Calculated properties

Within r2SCAN+U, quadruple perovskite Mn4Cu3CaO12 (Im-3) (at 600 K) is found to have a four-phonon percentage of the total scattering rate of heat-carrying phonons of 8 and a percent of lattice heat conduction due to interband phonon tunneling of 12.
ZrNp3P4 (Cmmm) was studied in r²SCAN, where its zz component of the Zr electric-field-gradient tensor in its principal axis system equals 1.75 ×10²¹ V/m², its Zr quadrupolar asymmetry parameter ηQ equals 0.80, its unsigned quadrupole coupling constant (QCC) of Zr equals 7.44 MHz and its position of the highest-frequency peak in the zirconium NQR spectrum equals 2.03 MHz.
Within r²SCAN, Ga2PtPdBa (I-4m2) is found to have a zz component of the Pt electric-field-gradient tensor in its principal axis system of 2.98 ×10²¹ V/m² and a Pt quadrupolar asymmetry parameter ηQ of 0.00.
Within GW (G0W0@r2SCAN), Cu2CaS2 (P-3m1) is found to have a theoretical E_gap of 2.46 eV.
189Os Mössbauer spectroscopy of cesium osmiamate (CsOsO3N) (Pnma) was studied in r²SCAN, where its signed quadrupole coupling constant (QCC) of Os equals 4.93 mm/s, its zz component of the Os electric-field-gradient tensor in its principal axis system equals 6.93 ×10²¹ V/m² and its Os quadrupolar asymmetry parameter ηQ equals 0.38.
chalcopyrite CuGaTe2 (I-42d) was studied in GW (G0W0@r2SCAN), where its theoretical E_gap equals 1.41 eV. When CuGaTe2 (I-42d) is measured, the band gap is 1.24 eV (chalcopyrite).
Within r2SCAN+rVV10, NiCa6As2 (P-62m) is found to have a Ni quadrupolar asymmetry parameter ηQ of 0.11 and an As quadrupolar asymmetry parameter ηQ of 0.04.
FeMn4O8 (C2/m) was studied in r²SCAN, where its Curie–Weiss temperature equals -82 K.
The 193Ir Mössbauer spectrum of IrSe2F (R3m) was studied in r2SCAN+rVV10, where its quadrupolar splitting for Ir equals 2.80 mm/s, its zz component of the Ir electric-field-gradient tensor in its principal axis system equals 18.1 ×10²¹ V/m² and its Ir quadrupolar asymmetry parameter ηQ equals 0.00.
Within r2SCAN with HSE06 band edges, F on O's site in La3CuO2S3 (Pnma) (site 4c at 0.43 0.25 0.49, in the growth that favours it most) (remark: further charges may be stable) is found to have a midgap formation energy of 0.15 eV.
Within r²SCAN, Al2AuBaGe (I4mm) is found to have a zz component of the Au electric-field-gradient tensor in its principal axis system of 4.52 ×10²¹ V/m² and an Au quadrupolar asymmetry parameter ηQ of 0.00.
GeSb2Te4(0001) (R-3m) on a B(10-11) (R-3m) substrate was studied in r2SCAN+rVV10 with HSE06 band edges (remark: this method missed its lab check), where its Ev(film) - Ev(substrate) equals -0.09 eV and its Ec(film) - Ec(substrate) equals -2.02 eV.
Within r²SCAN, Fe4Rh3Pt (Pmma) is found to have a zz component of the Pt electric-field-gradient tensor in its principal axis system of 2.21 ×10²¹ V/m² and a Pt quadrupolar asymmetry parameter ηQ of 0.30.
Gadolinium substituting for yttrium in hexagonal yttrium oxysulfide (P-3m1) (in the growth that favours it most) was studied in r2SCAN with HSE06 band edges, where its formation energy at the VBM for charge state 0 equals 0.01 eV and its formation energy at the VBM for charge state -1 equals 4.12 eV.
NiFeMn2 (I-4m2) was studied in r2SCAN + SOC, where its μ_orb of Fe (spins ∥ c) equals 0.053 μ_B and its Fe orbital moment for magnetization along the a axis equals 0.045 μ_B.
β-Mn-type Al2Mo3C was studied in r²SCAN, where its lowest plasmon energy equals 20.62 eV.